DFT results

isolated system of one neutral arsenic atom and one neutral tungsten atom, state: lowest found, energy reference: free atoms by scalar-relativistic PBE0 (remark: not checked against measurements) → potential energy of interaction with the atoms 0.35 Å apart 8402.1 eV, potential energy of interaction with the atoms 0.4 Å apart 5707.3 eV, potential energy of interaction with the atoms 0.45 Å apart 4013.8 eV, potential energy of interaction with the atoms 0.5 Å apart 2886.2 eV, potential energy of interaction with the atoms 0.6 Å apart 1515.9 eV, potential energy of interaction with the atoms 0.7 Å apart 833.3 eV
In-Ga-Zn oxide (amorphous, 2:1:1 metal atomic ratio), Zn atom (bonded to 4 O at 1.92 to 2.01 Å), quenched, defect-free, sample ID 3 by r²SCAN with semicore states (remark: such values missed their lab check; a learned potential made the glass) → ⁶⁷Zn NMR quadrupolar coupling parameter C_Q 26.7 MHz